First-principles data

Task: estimate the r²SCAN result for clinoenstatite (MgSiO3) in P21/c (+3.6% uniaxial strain along [100], other dimensions held).
Answer: calculated lowest direct band-gap energy E_dir 5.280 eV
Measurements on unstrained MgSiO3 (enstatite, Pbca) find a band gap of 8.8 eV (300 K, normal-incidence specular reflectance).

Q: What does GLLB-SC give for the barium calcium sulfide BaCa2S3 in P-3m1, No. 164?
A: The calculated energy gap is 4.05 eV.

Q: What does PBEsol give for MnFeGa intermetallic in P6_3/mmc, No. 194?
A: The E_form is -0.01 eV atom⁻¹.

Q: What does PBEsol give for B2PAs in Pm, No. 6?
A: The volume is 12.6 Å³ per atom.

Task: estimate the MACE-MPA-0 (machine-learned potential) result for Sn2C3Si3 in P3m1, No. 156 (remark: without LO-TO splitting).
Answer: top zone-centre optical mode 769 cm⁻¹

Task: estimate the r²SCAN result for Mo2CuNiAl8 intermetallic in P4/mmm, No. 123.
Answer: density of states within about 0.4 eV of the Fermi energy 0.179 states/eV per atom

Q: What does PET-OMAD-S (machine-learned potential) give for Pt3PdGe2Si2 in Pm?
A: The volume is 15.4 Å³ per atom.

Task: estimate the PBE result for YNiBi in F-43m (on the lattice of YPdBi).
Answer: highest spin moment of any atom 0.000 μB

Q: What does r2SCAN+rVV10 give for the sodium niobium oxide Na2Nb4O11 in C2/m, No. 12 (remark: doubtful)?
A: The hole eff. mass (directional harmonic avg.) is 3.134 m0.

Q: What does r²SCAN give for K3BiMn2O6 in Fddd?
A: The highest spin moment of any atom is 4.520 μB.

Task: estimate the LDA result for SnSi2GeO8 in C2, No. 5 (ε_[010] = +1.2%, uniaxial).
Answer: calculated energy gap 3.31 eV

Q: What does PBEsol give for HgSnSeTe in P4/mmm, No. 123?
A: The a-axis length is 4.165 angstrom, the cell length c is 6.149 angstrom, the density is 8.185 g/cm³ and the mean nearest-neighbour (NN) spacing is 2.945 angstrom.

Q: What does MACE-MPA-0 (machine-learned potential) give for SrCaCd4Sb4 in P-3m1 (-1% biaxial strain in the (0001) plane)?
A: The volume is 30.2 Å³ per atom.

Q: What does SevenNet-l3i5 (machine-learned potential) give for PbCdSiTe4 in R3m, No. 160?
A: The softest optical mode frequency at q = 0 (negative if unstable) is 16.40 cm⁻¹.

Q: What does RPBE give for the yttrium indium aluminum nitride Y6InAlN8 in C2/m, No. 12?
A: The calculated lowest direct band-gap energy E_dir is 0.916 eV.

Task: estimate the r²SCAN result for GaP in F-43m (on the lattice of GaAs).
Answer: mean nearest-neighbour (NN) spacing 2.454 angstrom and avg. NN distance at the P site (4 neighbors) 2.454 angstrom